| formula | symmetry | theory | result |
|---|---|---|---|
| Bi2ZnF12 | P-1, No. 2 | r2SCAN+rVV10 | principal EFG component V_zz at the Bi site 13.1 ×10²¹ V/m²; asymmetry parameter η of the Bi EFG tensor 0.36; Bi NQCC (absolute value) 134 MHz; frequency of the uppermost Bi NQR line 22.1 MHz; principal EFG component V_zz at the Zn site -1.22 ×10²¹ V/m²; asymmetry parameter η of the Zn EFG tensor 0.73 |
| C8H8DyNO9 | P-1, No. 2 | r2SCAN+rVV10 | in-plane electron mass 4.5 m0; n-type DOS effective mass 3.7 m0; N_C (300 K) 1.8e+20 cm^-3; energy separation to the next conduction band 0.12 eV; m_h* 17 m0; hole density-of-states effective mass 11 m0 |